stack of HfO2/SiO2 on Si(001) (model 2), interface 2, the first interface of SiO2 with HfO2 by r²SCAN (remark: one small model of the interface; the same calculation in HSE06 missed its lab check) → valence-band-edge difference, amorphous SiO2 minus amorphous HfO2 -0.48 eV, electron barrier height from the amorphous SiO2 CBM to the amorphous HfO2 CBM -1.44 eV
stack of nitrided SiO2 on the polar faces of 4H-SiC, interface 2, the C face, (000-1), of 4H-SiC against nitrided SiO2 by HISS (remark: one small model of the interface; the same calculation in HSE06 missed its lab check) → valence band offset (VBM of 4H-SiC less that of amorphous SiO2) 2.62 eV, conduction band offset (CBM of amorphous SiO2 less that of 4H-SiC) 2.25 eV
stack of nitrided GeO2 on Ge(001), interface (1) by HSE (remark: one small model of the interface; this method missed its lab check) → height of the Ge valence band maximum above that of amorphous GeO2 3.50 eV, CBO, CBM of a-GeO2 minus CBM of Ge 1.02 eV
stack of amorphous SiO2 on β-Ga2O3(010), interface (2) by HSE (remark: one small model of the interface; this method missed its lab check) → valence band offset (VBM of β-Ga2O3 less that of amorphous SiO2) -0.27 eV, conduction band offset (CBM of amorphous SiO2 less that of β-Ga2O3) 3.55 eV
heterostructure of GaSe-type monolayer GaTe on polar monolayer α-In2Se3, 1×1 on 1×1 cells, the polar layer strained to fit, the polar layer's dipole away from GaSe-type GaTe, which lies on its sixfold side by HSE06 on r2SCAN+rVV10 geometries (remark: not checked against measurements) → valence band offset (GaSe-type GaTe's edge minus the polar layer's) 1.233 eV, valence band edge of GaSe-type GaTe relative to the vacuum below the polar layer -4.471 eV, conduction band offset (GaSe-type GaTe's edge minus the polar layer's) 1.690 eV, conduction band edge of GaSe-type GaTe relative to the vacuum below the polar layer -2.303 eV
amorphous SiO2 layer capped with amorphous ZrO2, interface (1) by HISS (remark: one small model of the interface; the same calculation in HSE06 missed its lab check) → valence-band-edge difference, amorphous ZrO2 minus amorphous SiO2 0.89 eV, electron barrier height from the amorphous ZrO2 CBM to the amorphous SiO2 CBM 1.80 eV
Al0.5Ga0.5N grown pseudomorphically on GaN(0001), interface 1: Al0.5Ga0.5N/GaN(0001), Ga-face GaN by HISS (remark: the alloy is an ordered stand-in; the same calculation in HSE06 missed its lab check) → valence band offset (VBM of GaN less that of Al0.5Ga0.5N) 0.40 eV
a stack of orthorhombic Hf0.5Zr0.5O2(100) on amorphous SiO2, interface 1 by r²SCAN (remark: one small model of the interface; the same calculation in HSE06 missed its lab check) → valence band offset (VBM of orthorhombic Hf0.5Zr0.5O2 less that of amorphous SiO2) 0.47 eV, conduction band offset (CBM of amorphous SiO2 less that of orthorhombic Hf0.5Zr0.5O2) 1.44 eV
a stack of pseudomorphic GaP on Si(001), interface 1 by TASK (remark: the same calculation in HSE06 missed its lab check) → valence band offset (VBM of Si less that of GaP) 0.87 eV
amorphous InGaZn4O7 layer capped with amorphous HfO2, interface (1) by HSE (remark: one small model of the interface; this method missed its lab check) → valence-band-edge difference, amorphous InGaZn4O7 minus amorphous HfO2 -0.30 eV, electron barrier height from the amorphous InGaZn4O7 CBM to the amorphous HfO2 CBM 3.38 eV
stack of amorphous HfO2 on monolayer WS2, interface (2) by TASK (remark: one small model of the interface; the same calculation in HSE06 missed its lab check) → valence band offset (VBM of monolayer WS2 less that of amorphous HfO2) 0.77 eV, conduction band offset (CBM of amorphous HfO2 less that of monolayer WS2) 2.76 eV
a stack of Si4O5N2 on Si(001), interface 1 by HSE (remark: one small model of the interface; this method missed its lab check) → height of the Si valence band maximum above that of amorphous Si4O5N2 2.49 eV, CBO, CBM of a-Si4O5N2 minus CBM of Si 2.38 eV
a stack of h-BN on monolayer MoS2, interface 1 by r2SCAN+rVV10 (remark: the same calculation in HSE06 missed its lab check) → valence band offset (VBM of monolayer MoS2 less that of h-BN) 0.11 eV, conduction band offset (CBM of h-BN less that of monolayer MoS2) 2.89 eV
a stack of Si3N4 on Si(001), interface 1 by HISS (remark: one small model of the interface; the same calculation in HSE06 missed its lab check) → height of the Si valence band maximum above that of amorphous Si3N4 1.79 eV, CBO, CBM of a-Si3N4 minus CBM of Si 2.08 eV
stack of Si3N4 on GaN(1-100), interface (1) by TASK (remark: one small model of the interface; the same calculation in HSE06 missed its lab check) → VBO, GaN relative to a-Si3N4, E_v(GaN) − E_v(a-Si3N4) -0.77 eV, ΔE_C = E_C(a-Si3N4) − E_C(GaN) 2.17 eV
GaSe/Ga2Se3 heterobilayer with polar α-In2Se3-type Ga2Se3, (1×1) on (1×1), polar sheet strained to be commensurate, its out-of-plane polarisation away from the GaSe stacked on its six-fold coordinated side by r2SCAN+rVV10 (remark: not checked against measurements) → valence band offset (GaSe VBM minus polar-layer VBM) 0.329 eV, valence-band maximum (VBM) energy of GaSe aligned to the vacuum beneath the polar layer -4.698 eV, conduction band offset ΔE_c (GaSe minus polar layer) 1.336 eV, GaSe CB edge vs. vacuum below the polar layer -2.238 eV
HfO2 deposited on Si(001), interface 1, the upper (001) face of Si against HfO2 by HSE (remark: one small model of the interface; this method missed its lab check) → height of the Si valence band maximum above that of amorphous HfO2 2.17 eV, CBO, CBM of a-HfO2 minus CBM of Si 2.26 eV
SiO2 deposited on Ge(001), interface (1) by HSE (remark: one small model of the interface; this method missed its lab check) → height of the Ge valence band maximum above that of amorphous SiO2 3.38 eV, CBO, CBM of a-SiO2 minus CBM of Ge 3.42 eV
a stack of pseudomorphic AlAs on GaAs(001), interface 1 by HSE (remark: this method missed its lab check) → valence band offset (VBM of GaAs less that of AlAs) 0.51 eV
stack of HfO2 on In-terminated InAs(001), interface 2, the lower cation-terminated (001) face of InAs against HfO2 by TASK (remark: one small model of the interface; the same calculation in HSE06 missed its lab check) → VBO, InAs relative to a-HfO2, E_v(InAs) − E_v(a-HfO2) 1.73 eV, ΔE_C = E_C(a-HfO2) − E_C(InAs) 3.01 eV
Al2O3 deposited on Ge(001), interface 1, the upper (001) face of Ge against Al2O3 by TASK (remark: one small model of the interface; the same calculation in HSE06 missed its lab check) → height of the Ge valence band maximum above that of amorphous Al2O3 1.81 eV, CBO, CBM of a-Al2O3 minus CBM of Ge 3.58 eV
stack of amorphous Al2O3 on monolayer WSe2, interface (1) by r2SCAN+rVV10 (remark: one small model of the interface; the same calculation in HSE06 missed its lab check) → valence band offset (VBM of monolayer WSe2 less that of amorphous Al2O3) 1.76 eV, conduction band offset (CBM of amorphous Al2O3 less that of monolayer WSe2) 1.12 eV
In0.5Ga0.5P grown pseudomorphically on GaAs(001), interface (2) by HSE (remark: the alloy is an ordered stand-in; this method missed its lab check) → valence band offset (VBM of GaAs less that of In0.5Ga0.5P) 0.36 eV
stack of SiO2 on Si(001) (model 2), interface (2) by HSE (remark: one small model of the interface; this method missed its lab check) → height of the Si valence band maximum above that of amorphous SiO2 3.73 eV, CBO, CBM of a-SiO2 minus CBM of Si 2.62 eV